Computed values

r2SCAN+U predicts that Bi17W3O34 (P1) has a formation energy of -1.55 eV/atom.

r²SCAN predicts that Pd12In3Al (No. 123) has a formation energy of -0.50 eV/atom.

r²SCAN predicts that Ti4SiB (No. 124) has a formation energy of -0.56 eV/atom.

r²SCAN gives BiRhF6 (No. 148) a formation energy of -2.16 eV/atom.

r2SCAN+rVV10 predicts that CsIn2AcBr6 (No. 146) has a formation energy of -1.58 eV/atom.

r²SCAN gives Sc2RuGa3 (R-3m) a formation energy of -0.66 eV/atom.

r²SCAN predicts that ScMg3Pt4 (Pmma) has a formation energy of -1.02 eV/atom.

r²SCAN gives Y2ZrInN (P4/mmm) a formation energy of -1.07 eV/atom.

r2SCAN+rVV10 predicts that La4CeP5 (No. 87) has a formation energy of -1.80 eV/atom.

r²SCAN gives Nb2NiP (P21/m) a formation energy of -0.80 eV/atom.

r²SCAN gives Ti6Mn5Si (No. 59) a formation energy of -0.22 eV/atom.

r2SCAN+rVV10 gives C10H17BN4O5 (P21) a formation energy of -0.38 eV/atom.

r2SCAN+rVV10 gives BaCuCmSe3 (No. 63) a formation energy of -1.79 eV/atom.

r²SCAN predicts that MgGaAl6 (No. 38) has a formation energy of 0.02 eV/atom.

r2SCAN+rVV10 predicts that Rb3Na2AuP2 (No. 194) has a formation energy of -0.45 eV/atom.

r²SCAN predicts that Rh6Sn3B2Bi2 (P-62m) has a formation energy of -0.39 eV/atom.

r²SCAN predicts that CaMn2Ge2 (I4/mmm) has a formation energy of -0.52 eV/atom.

r2SCAN+U gives BaSrCeCrO6 (P1) a formation energy of -3.01 eV/atom.

r2SCAN+rVV10 gives Tl3Y2BiSe6 (No. 12) a formation energy of -1.24 eV/atom.

r2SCAN+rVV10 gives Tl3Y2PaS6 (No. 12) a formation energy of -1.56 eV/atom.

r²SCAN predicts that Y3Ir3Al (No. 63) has a formation energy of -0.96 eV/atom.

r2SCAN+U gives CdInPuBr6 (P-31c) a formation energy of -1.39 eV/atom.

r2SCAN+rVV10 predicts that K3La2SmS6 (No. 12) has a formation energy of -2.19 eV/atom.

r²SCAN predicts that BaSc2Ni9 (R-3m) has a formation energy of -0.17 eV/atom.